Simulation summary

HSE06 run on anatase titania finished: lattice constant a = 3.760 Å, lattice constant c = 9.588 Å; vs measured: a = 3.784, c = 9.507 Å (anatase)
r²SCAN run on MoNb in Pm-3m, Hf replacing Nb, doped with 12.5% hafnium finished: lattice constant a = 3.229 Å, mean distance from the doped site to its 8 nearest neighbours = 2.820 Å, change in volume per atom = 0.876 %
HSE06 run on tetragonal silicon disulfide, Pb replacing Si, doped with 12.5% lead finished: lattice constant a = 5.651 Å, lattice constant c = 8.860 Å, mean distance from the doped site to its 4 nearest neighbours = 2.485 Å, change in volume per atom = 5.006 %
PBEsol run on Al4Cu5Ni in P3m1, In replacing Al (site 2 of 4), doped with 8.33% indium finished: lattice constant a = 2.639 Å, lattice constant c = 22.61 Å, mean distance from the doped site to its 12 nearest neighbours = 3.206 Å, change in volume per atom = 5.471 %
r²SCAN run on CdHg6SeTe6 in Imm2 finished: lattice constant a = 4.614 Å, lattice constant b = 32.25 Å, lattice constant c = 6.497 Å
r²SCAN run on InAs (indium(III) arsenide), Mn replacing In, doped with 12.5% manganese finished: lattice constant a = 6.062 Å, mean distance from the doped site to its 4 nearest neighbours = 2.520 Å, change in volume per atom = -2.279 %
PBEsol run on YB6 (yttrium hexaboride) in Pm-3m, Pt replacing Y, substitution level 1/4 finished: lattice constant a = 4.129 Å, mean distance from the doped site to its 24 nearest neighbours = 3.088 Å, change in volume per atom = 3.830 %
HSE06 run on BaZnOS in Pca21 finished: lattice constant a = 6.293 Å, lattice constant b = 9.063 Å, lattice constant c = 6.037 Å, density = 4.837 g/cm³, mean distance to the nearest neighbour = 2.255 Å, shortest distance between two atoms = 1.983 Å